First-principles data

tetragonal TlAgTe [P4/nmm] | optB86b-vdW (remark: doubtful: it includes the strain energy of another functional's geometry) | relative energy E$_{rel}$ (reference: Pnma structure) 16.20 meV per atom